| Crystal | Space group | Method | Lattice parameter a [angstrom] | b-axis length [angstrom] | Unit cell dimension c [angstrom] | Density [g cm⁻³] | avg. NN distance r_NN [angstrom] |
|---|---|---|---|---|---|---|---|
| Sn2TiSiO8 | Cmm2 | GGA-PBEsol | 6.463 | 6.491 | 6.052 | 5.774 | 1.886 |